DFT-PBEsol predicts that CaIn₂Te₄ (space group I4̄) has a Debye temperature (elastic) of 109.2 K.

DFT-PBEsol gives Ba₂CaSe₃ (space group P3̄m1) a Debye temperature (elastic) of 237.2 K.

BEEF-vdW gives Mg₄Se₃Te (space group R3m) a Debye temperature (elastic) of 238.6 K.

PET-OMat-S (machine-learned potential) predicts that Co₃FeN₂Ni₂Zn₂ (space group Fmmm) has a Debye temperature (elastic) of 486.2 K.